formula, system, functional, remark, "electron affinity (E_vac − bulk EC), higher-E_vac face [eV]", bulk-referenced electron affinity (lower-vacuum-level side) [eV]
"m-HfO₂ (100) slab in vacuum (P21/c, 3 cation layers)", bare, r²SCAN+rVV10, not checked against measurements; it may have no barrier to the lower form; only metastable; the k-mesh can miss a band edge, 3.53, 2.39